the reaction CHOH* → COH* + H* on Si-terminated TaSi2(10-12) by optB88-vdW//rev-vdW-DF2 (remark: the same calculation in rev-vdW-DF2 missed its lab check; the surface itself rearranges) -> forward activation barrier from the adsorbed reactant 0.73 eV
the reaction MoO2I* → MoO2* + I* on Mo(110) by rev-vdW-DF2 (remark: this method missed its lab check; a bond is so stretched that an adsorbate may be little more than its pieces) -> forward activation barrier from the adsorbed reactant 0.10 eV
breakup of adsorbed Al(CH$_3$CH(CH$_2$)CH$_3$)F into surface-bound AlF and CH$_3$CH(CH$_2$)CH$_3$ fragments on the Al/Rh-terminated (110) face of RhAl by RPBE//rev-vdW-DF2 -> forward activation barrier from the adsorbed reactant 0.84 eV
the reaction SiClF2* → SiClF* + F* on Si-terminated CoSi2(111) by RPBE//rev-vdW-DF2 -> forward activation barrier from the adsorbed reactant 0.60 eV
reaction Hhfac* → hfac* + H* on Rh(111), Hhfac: hexafluoroacetylacetone (enol), hfac: hexafluoroacetylacetonate by RPBE//rev-vdW-DF2 (remark: the reactant is unbound in this method, so this means little) -> forward activation barrier from the adsorbed reactant 0.92 eV
the reaction AlClF* → AlCl* + F* on Al-terminated Al3Ta(110) by r²SCAN+rVV10//rev-vdW-DF2 (remark: the same calculation in rev-vdW-DF2 missed its lab check; the top lies below the separated reactants or products) -> forward activation barrier from the adsorbed reactant 0.75 eV
surface reaction PO(ads) → O(ads) + P(ads) on Ir(111) by optB88-vdW//rev-vdW-DF2 (remark: the same calculation in rev-vdW-DF2 missed its lab check) -> forward activation barrier from the adsorbed reactant 1.46 eV
reaction Sc(CH3NC(CH3)NCH2)(Me-amd)2* → Sc(Me-amd)2* + CH3NC(CH3)NCH2* on Sc/Si-terminated ScSi(010) (axes c < a < b), Me-amd: N,N'-dimethylacetamidinate by RPBE//rev-vdW-DF2 (remark: the program warned about an electronic state) -> forward activation barrier from the adsorbed reactant 0.88 eV
dissociation of adsorbed cyclo[C(CH$_2$CH$_3$)CH$_2$CH$_2$CH$_2$CH$_2$] into cyclo[C(CH$_2$CH$_3$)CH$_2$CH$_2$CH$_2$CH]* and H* on Al/Ni-terminated NiAl(110) by rev-vdW-DF2 (remark: this method missed its lab check) -> forward activation barrier from the adsorbed reactant 0.28 eV
the reaction COOH* → CO* + OH* on Ni/Si-terminated NiSi(111) by r²SCAN+rVV10//rev-vdW-DF2 (remark: the same calculation in rev-vdW-DF2 missed its lab check) -> forward activation barrier from the adsorbed reactant 0.69 eV
elementary step Ru(acac)2* → Ru(CH$_3$C(O)CHC(CH$_2$)O)(acac)* + H* over Ru(10$\bar{1}$1), acac: acetylacetonate by r²SCAN+rVV10//rev-vdW-DF2 (remark: the same calculation in rev-vdW-DF2 missed its lab check; the top lies below the separated reactants or products) -> forward activation barrier from the adsorbed reactant -0.06 eV
reaction Pt(MeCp)(CH3)* → Pt(MeCp)* + CH3* on Si-terminated PtSi(011) (axes b < a < c) by r²SCAN+rVV10//rev-vdW-DF2 (remark: the same calculation in rev-vdW-DF2 missed its lab check) -> forward activation barrier from the adsorbed reactant 0.14 eV
surface reaction Al(N(CH$_3$)$_2$)I(ads) → Al(N(CH$_3$)$_2$)(ads) + I(ads) on Al$_3$Sc(111) with Al/Sc termination by rev-vdW-DF2 (remark: this method missed its lab check) -> forward activation barrier from the adsorbed reactant 0.29 eV
MoCl$_2$* dissociation to MoCl* + Cl* over the hexagonal MoSi$_2$(10$\bar{1}$1) surface with Si termination by rev-vdW-DF2 (remark: this method missed its lab check; a bond is so stretched that an adsorbate may be little more than its pieces; the barrier may be too low, as DFT didn't follow the whole path; the barrier may be far too high, as the path may not begin at the reactant's lowest pose; the path may not begin at the reactant's pose) -> forward activation barrier from the adsorbed reactant 0.41 eV
dissociation of adsorbed CH$_3$O into HCHO* and H* on Si-terminated NbSi$_2$(10$\bar{1}$2) by optB88-vdW//rev-vdW-DF2 (remark: the same calculation in rev-vdW-DF2 missed its lab check) -> forward activation barrier from the adsorbed reactant 1.63 eV
CH$_3$CH$_2$CH$_2$* dissociation to CH$_3$CH$_2$CH* + H* over Si-terminated HfSi(210) (lattice constants b < c < a) by r²SCAN+rVV10//rev-vdW-DF2 (remark: the same calculation in rev-vdW-DF2 missed its lab check) -> forward activation barrier from the adsorbed reactant 0.66 eV
SiClI* ⟶ SiI* + Cl* at the Ni-terminated (100) facet of δ-phase Ni$_2$Si (lattice constants b < a < c) by rev-vdW-DF2 (remark: this method missed its lab check; an adsorbate has partly split) -> forward activation barrier from the adsorbed reactant 0.71 eV
decomposition of adsorbed Al(N(CH$_3$)$_2$)3Cl to adsorbed Al(N(CH$_3$)$_2$)3 and adsorbed Cl on CoAl(110) terminated by both Al and Co by rev-vdW-DF2 (remark: this method missed its lab check) -> forward activation barrier from the adsorbed reactant 0.48 eV
elementary step *SiFI2 → *SiI2 + *F on the Si/Ti-terminated (131) facet of TiSi2 (C54 structure, a < b < c) by rev-vdW-DF2 (remark: this method missed its lab check; the barrier may be far too high, as the path may not begin at the reactant's lowest pose; further bonds break past the saddle) -> forward activation barrier from the adsorbed reactant 0.51 eV
*SiFI3 → *SiFI2 + *I on t-WSi2(112) (tetragonal phase, Si-terminated) by rev-vdW-DF2 (remark: this method missed its lab check; the saddle is mainly another motion than the bond's breaking) -> forward activation barrier from the adsorbed reactant 0.25 eV, apparent activation barrier, referenced to the gas-phase reactant -0.51 eV
dissociation of Mo(HCl)(NH$_2$)Cl$_2$* into Mo(NH$_2$)Cl$_2$* and HCl* on Mo/N-terminated β-Mo$_2$N(001) by optB88-vdW//rev-vdW-DF2 (remark: the same calculation in rev-vdW-DF2 missed its lab check; the barrier may be far too high, as the path may not begin at the reactant's lowest pose; further bonds break past the saddle) -> forward activation barrier from the adsorbed reactant 0.59 eV
dissociation of adsorbed SiHCl$_3$ into SiCl$_3$* and H* on Si-terminated Mo$_5$Si$_3$(110) by r²SCAN+rVV10//rev-vdW-DF2 (remark: the same calculation in rev-vdW-DF2 missed its lab check; the saddle is mainly another motion than the bond's breaking) -> forward activation barrier from the adsorbed reactant 0.06 eV, apparent activation barrier, referenced to the gas-phase reactant -0.34 eV
the reaction CCHCO* → CHC* + CO* on Ni(111) by optB88-vdW//rev-vdW-DF2 (remark: the same calculation in rev-vdW-DF2 missed its lab check) -> forward activation barrier from the adsorbed reactant 0.50 eV
the reaction CHCCHCHC* → CHCCH* + CHC* on N-terminated ε-TaN(10-11) by optB88-vdW//rev-vdW-DF2 (remark: the same calculation in rev-vdW-DF2 missed its lab check; the barrier may be far too high, as the path may not begin at the reactant's lowest pose) -> forward activation barrier from the adsorbed reactant 1.41 eV